According to HSE06, the (100) surface of BaCu2GaS4 (I-42m) (6.3 Å film) has a density of states N(E) averaged over approximately E_F ± 0.2 eV of 0.511 states/eV per atom.

According to HSE06, Ti6CSb2 (#225) has a density of states N(E) averaged over approximately E_F ± 0.2 eV of 0.734 states/eV per atom.